{"formula": "PbPa2O6 (lead protactinium oxide)", "sg": "P-31m, #162", "xc": "r²SCAN", "enthalpy of formation [eV per atom]": -3.19}